Simulation summary

Formula, Symmetry, Case, Theory, Result
zirconium diantimonide, "I4/mcm, No. 140", -, DFT (LDA), average DOS within approximately ±0.2 eV of the Fermi level 0.214 states/eV per atom
ZnCuZrHf, "P4mm, No. 99", -, DFT (r2SCAN), E_form -0.18 eV atom⁻¹
Pb6ZnTe7, I4/mmm, -, DFT (PBEsol), conduction-band effective mass 0.12 m_0
In4BN4Sb, "R3m, No. 160", 3 GPa, optPBE-vdW, volume per atom 16.6 Å³ per atom
BiYO2S, "P3m1, No. 156", -, MACE-MPA-0+D3(BJ) (machine-learned potential), E_form -2.27 eV atom⁻¹
Sn8AgNi, "C222, No. 21", -, MACE-MPA-0 (machine-learned potential), bulk modulus B 49 GPa
AuK4Cl3, "Pm-3m, No. 221", -, DFT (LDA), hole effective mass (harmonic mean over directions) 2.509 m_0; polycrystalline shear modulus in the Voigt-Reuss-Hill approximation 10.20 GPa; Young's modulus (Voigt–Reuss–Hill average) 26.49 GPa; elastic stiffness constant C11 53.47 GPa; elastic stiffness constant C12 6.11 GPa; elastic stiffness constant C44 5.33 GPa
La4PAsBiSb, "P2/m, No. 10", -, DFT (PBEsol), calculated energy gap 0.00 eV
Fe2TaZr, "P4/mmm, No. 123", cell parameters taken from ZrTaRu2, HISS, net spin moment 0.86 μB/atom
WVC, "P31m, No. 157", -, PET-OMAD-S (machine-learned potential), polycrystalline shear modulus in the Voigt-Reuss-Hill approximation 138.7 GPa; Young's modulus (Voigt–Reuss–Hill average) 356.8 GPa; elastic stiffness constant C11 440.5 GPa; elastic stiffness constant C12 187.9 GPa; elastic stiffness constant C13 206.2 GPa; elastic stiffness constant C33 425.8 GPa
InKMg2S4, "I-42m, No. 121", -, DFT (PBEsol), bulk modulus B 34 GPa
GaCuC4P2N2, "Cmm2, No. 35", -, DFT (PBEsol), ε_∞ (isotropic average) 3.200; isotropically averaged refractive index n(λ → ∞) 1.789
SnAl3Ba2, "Pmm2, No. 25", -, PET-OMat-S (machine-learned potential), lowest optical phonon frequency at Γ (imaginary shown as negative) 62.89 1/cm
Al2PtTi, "P4/mmm, No. 123", -, WC, calculated energy gap 0.00 eV
AuPtCaSr, "F-43m, No. 216", -, BLYP, volume per atom 26.0 Å³ per atom
NiNb2Si2, "Immm, No. 71", -, hybrid DFT (HSE06), calculated energy gap 0.00 eV